Calculated properties

PBEsol ΔSCF on r2SCAN+rVV10 geometries run on hydroxylated wurtzite ZnO(0001), with 5.6 bridging OH per nm², Si atom (in ClH2Si; bonded to 2 H and Cl, and to O of the surface) of the adsorbed product of the step O-H* + SiH2Cl2 → O-SiH2Cl* + HCl, coverage 0.92 per nm² (remark: its lab check passed, but had no case like this; the slab has an unscreened polarization field; the slab's own field lowers the top's lines by roughly 0.2 eV against the substrate's; the product may have lower forms) finished: Si 2p3/2 BE (vs. E_vac of the adsorbate-free surface, one-point calibration to experiment) = 105.25 eV
ωB97M-V//ωB97X-D3(BJ) run on gaseous SiEtCl2, name: dichloro(ethyl)silicon finished: electron affinity E(optimized neutral) − E(optimized anion) = 2.29 eV
HSE06 on r2SCAN geometries run on amorphous In-Ga oxide (In:Ga = 3:1), In atom (neighbours O at 2.08, 2.11, 2.19, 2.23, 2.46 and 2.48 Å; nearest metal Ga at 3.17 Å; 2.74 Å from the defect) at interstitial H (charge +1; as a hydroxyl; nearest metals In at 2.7 Å, In at 2.8 Å, In at 2.8 Å, In at 3.0 Å and In at 3.0 Å) (remark: such values missed their lab check, which had only other elements; a learned potential made the glass; includes a lasting rearrangement of the glass) finished: C_Q(¹¹⁵In) = 283 MHz, asymmetry ηQ of the quadrupole coupling tensor = 0.70
rev-vdW-DF2 run on hydroxylated α-Al₂O₃(0001) (15.3 bridging OH/nm²), band of the C-H stretch of CH bonded to two C and Hf (the lower in wavenumber of 2 such; one mode per cell) at the reacting site after the step O-H* + Hf(MeCp)2Me(OMe) → O-Hf(MeCp)2(OMe)* + CH4, lateral cell size 1.4 nm² (remark: the product may have lower forms) finished: mean length of the bonds involved in the stretch = 1.098 angstrom
scalar-relativistic CCSD(T) run on isolated neutral I–Hg diatomic system, pair energy minus the sum of the isolated-atom energies, lowest state found (remark: not checked against measurements) finished: E_int at R = 1 Å = 367.9 eV, E_int at R = 1.1 Å = 235.3 eV, E_int at R = 1.2 Å = 151.9 eV, E_int at R = 1.3 Å = 99.01 eV, E_int at R = 1.4 Å = 65.13 eV, E_int at R = 1.5 Å = 43.08 eV
PBEsol run on Rh/Rh(111), single adatom at a B-type step with alternating Rh and Ru edge atoms (remark: the added element's arrangement is assumed) finished: adatom energy at the step bottom relative to the terrace = -1.161 eV
r2SCAN run on Al atom dissolved interstitially in amorphous Al₂SiO₅, charge state +3, averaged over cells (remark: a learned potential made the glass) finished: Bader charge on the aluminum (Al) atom before migration = 2.59 e, total magnetic moment in the initial state of migration = 0 μB, dNN(Al) in the initial state of migration = 1.77 angstrom, distortion energy of the amorphous matrix in the initial state of migration = 6.87 eV
r2SCAN-D4/SMD//B3LYP-D4 run on aqueous cleavage of the Si-H bond of Si-H on the dimer of a nine-atom cage cut from Si(100) and capped with H (a cluster model of silicon) by F⁻, associative pathway, 3 additional explicit waters, etchant concentration 1 mol/L (remark: this method missed its lab check; B3LYP-D4 and ωB97M-V disagree, so the saddle may be misplaced; a lower path may exist) finished: activation free energy at 25 °C (largest rise from the reactants or any earlier minimum) = 130.8 kJ/mol, per-bond log10 TST rate (rate in s⁻¹) for 1 M etchant at T = 25 °C = -10.1